We ran r2SCAN+rVV10 on Ru(0001) bonded to WB(110) and found that its separation between the metal and substrate slabs is 1.71 angstrom.